Calculated properties

- AlN(0001), with three F for every four top Al atoms, surface Al atom (bonded to 3 N and F; 1.8 Å below the adsorbate-free surface's top heavy atom) beside intact adsorbed HfCl4, coverage 1.00 per nm²: r2SCAN ΔSCF on r2SCAN+rVV10 geometries (remark: its lab check passed, but had no case like this; the slab has an unscreened polarization field; a bond of the surface opens) relaxation contribution to the Al 2p3/2 chemical shift with respect to the substrate peak 0.28 eV